DFT results

amorphous InGaZnO4 of low density (5.24 g/cm³), In atom (bonded to 6 O at 2.15 to 2.53 Å), defect-free, quenched sample 8 by HSE06 on r2SCAN geometries (remark: such values missed their lab check, which had only other elements; a learned potential made the glass) => ¹¹⁵In C_Q 233 MHz